r2SCAN+rVV10 run on CaIn₂SnCl₆ in R3, rhombohedral finished: per-atom electron population of the occupied In(5s) states = 1.9, VBM-referenced center of mass of the occupied In 5s partial DOS = -1.92 eV, per-atom electron population of the occupied In(5p) states = 0.8, per-atom electron population of the occupied Sn(5s) states = 1.9, VBM-referenced center of mass of the occupied Sn 5s partial DOS = -4.56 eV, per-atom electron population of the occupied Sn(5p) states = 1.3